Calculated properties

| Crystal | Space group | System | Functional | Lowest optical phonon at the zone centre (negative if imaginary) [cm⁻¹] |
|---|---|---|---|---|
| ordered In0.5Ga0.5P | R3m | - | r²SCAN | 48.39 |
| Bi4P2S3 | P-3m1 | on the lattice of Bi4As2S3 | r2SCAN+D3(BJ) | -37.34 |